Simulation summary

bare monoclinic-phase HfO2 (001) substrate, Cl atom (bonded to Zr, and to Hf of the surface; one of 2 alike) of intact adsorbed ZrCl4, coverage 0.95 per nm² by r2SCAN on r2SCAN+rVV10 geometries (remark: the surface is metastable, as it has a lower form; partly dissociated, with a bond stretched by over 18%; a bond of the surface opens) -> Bader charge on Cl in the ground state -0.64 e, Bader atomic charge q(Cl) in the core-hole final state, hole charge counted 0.05 e, change in adsorbate Bader electron population from the ground state to the core-hole state (overestimates electron transfer) 0.22, difference between the highest and lowest initial-state Cl 2p3/2 shifts of like atoms 0.22 eV
SiO2(101) (α-cristobalite, single SiOH: 4.9 nm⁻²), Cl atom (in ClHSSb; bonded to Sb) of the adsorbed product of the step O-SbCl2* + H2S → O-SbCl(SH)* + HCl (earlier: SbCl3 binds at O-H and loses Cl as HCl), coverage 0.61 per nm² by r2SCAN on r2SCAN+rVV10 geometries (remark: the product may have lower forms) -> Bader charge on Cl in the ground state -0.57 e
bare TiO2 anatase (101) surface, Cl atom (in ClF2; bonded to 2 F, and to O of the surface) of reacted ClF3 (split into ClF2 (on O) and F (on Ti)), coverage 0.86 per nm² by r2SCAN on r2SCAN+rVV10 geometries (remark: other products may be lower) -> Bader charge on Cl in the ground state 1.24 e
iridium monosilicide (space group No. 62), bound Cl–vacancy pair, with the vacancy on the Si site,, Cl next to 6 Ir and 2 Si by r2SCAN meta-GGA -> Cl Bader charge -0.40 e, V_Bader(Cl) 15.1 Å^3